DFT results

Task: estimate the HSE06-D3(BJ)//r2SCAN+rVV10 result for the reaction O-Hf(NEt2)3* → O-Hf(NHEt)(NEt2)2* + CH2=CH2 (alkene elimination; following O-H* + Hf(NEt2)4 → O-Hf(NEt2)3* + HNEt2; the grafted Hf is bonded to one O and one OH of the surface) on low-cristobalite SiO₂(101) with 4.9 single silanol groups per square nanometre (A = 1.63 nm² per surface cell) (remark: not checked against measurements).
Answer: activation barrier (from an intermediate) 2.72 eV and reverse barrier (from an intermediate) 1.38 eV